crystal & space group & system & expt. & functional & result \\
\hline
Cs$_4$Sb$_2$O$_5$ & Amm2, orthorhombic & - & - & r2SCAN & mean atomic volume 28 Å^3/atom \\
GeSe & R-3m, rhombohedral & - & GeSe (Pnma): formation enthalpy -50.3 kJ/mol (298.15 K, fluorine combustion calorimetry) & r²SCAN+D4 & formation energy per atom -0.2 eV atom⁻¹ \\
NaMoSbO6 & Ima2 & - & - & r²SCAN+U & mean atomic volume 15 Å^3/atom \\
ThOs & Cmcm & - & - & r²SCAN+rVV10 & total magnetic moment per atom 0.0 μB/atom \\
face-centered cubic Pa & - & (111) facet & - & PBE & work function φ 3.3 eV \\
(Cd, Te) co-doped AlAs–20% InAs (10^19.15 cm⁻³ Cd, 10^18.7 cm⁻³ Te) grown at 900 °C and anion share 0.73 & - & - & - & VASP (PBEsol with hybrid band edges) & log10 p (cm^-3) 18.03; solid solubility as log10(atoms/cm³) 19.01; thermodynamic supersaturation 0.0738 eV \\
CuI (dopant: Li, doping density: 10^16.5/cm³, growth: 200 °C at anion share 0.7) & - & - & - & VASP (PBEsol with hybrid band edges) & log10 p (cm^-3) 18.55; acceptor transition level relative to the VBM 0.150 eV; log10 of the compensating charge density in e/cm³ 16.49; thermodynamic supersaturation -0.438 eV \\
Sr2PtI2 & P-3m1 & - & - & rev-vdW-DF2 & theoretical density 5.54 g/cc \\
K$_2$Cu$_9$S$_6$ & Cm, monoclinic & - & - & r2SCAN & mean atomic volume 17 Å^3/atom \\
SrTaN$_2$ & R-3m, rhombohedral & (10-14) facet & - & PBE & surface energy per unit area 0.6 J/m^2 \\
CsCl-type RuSi & Pm-3m, cubic & compare: structure & - & PBEsol against the same structure & relative energy ΔE$_{PBEsol}$ referenced to the lower-energy structure reported for the trial -11 meV/atom \\
Y$_3$O$_4$I & P4/mmm, tetragonal & - & - & r2SCAN & mean atomic volume 18 Å^3/atom \\